Simulation summary

| Crystal | Symmetry | System | Functional | ξ_clean (r²SCAN, incl. spin-orbit coupling correction, if any) [nm] | r2SCAN Fermi-surface spread of the superconducting gap Δk, including any spin-orbit correction [%] | λ × mean-squared phonon energy from r2SCAN (SOC correction included, if any) [meV²] |
|---|---|---|---|---|---|---|
| Bi2Pd | I4/mcm | spin-orbit: if heavy | Eliashberg theory (on r²SCAN's linear response, with PBEsol's spin-orbit correction) | 81 | 37 | 52 |